InAs in F-43m, Mn on In's site at the intrinsic stacking fault on (111), charge -1 by r2SCAN (VASP) -> Bader charge on Mn at the site closest to the fault plane 1.0 e, minimum Mn–As separation for the site nearest the fault plane 2.547 angstrom, distance of the Mn atom from its nominal position when occupying the site nearest the fault plane 0.01 angstrom, Bader charge of Mn far from the fault 0.9 e, shortest Mn–As bond length far from the fault 2.539 angstrom, off-center displacement of Mn far from the fault 0.02 angstrom
Ni$_3$Si in Pm$\bar{3}$m, No. 221, vacancy-mediated Mn diffusion, on Ni's site, paired with a vacancy of Ni by DFT (r2SCAN) -> q$_{Bader}$(Mn) at the transition state 0.65 e, magnetic moment of Mn at the transition state 3.31 μB, relaxation volume at the saddle point 2.6 Å³, shortest Mn–Ni separation in the transition-state geometry 2.42 angstrom, shortest Mn–Si separation in the transition-state geometry 2.51 angstrom